MACE-MPA-0 (machine-learned potential) gives trigonal CaHgZn2S4 (P3m1, trigonal) a formation energy of -0.85 eV per atom. rSCAN predicts that a two-dimensional crystal of MnBiGaTe4 (remark: doubtful) has a work function of 5.03 eV. HSE06@PBE gives rhombohedral Li8HfO6 (R-3, rhombohedral) a calculated smallest direct gap of 7.202 eV. RPBE gives Ru4Ni4Ge3Si5 (Pm) (remark: doubtful: it includes the strain energy of another functional's geometry) a formation energy of -0.40 eV per atom.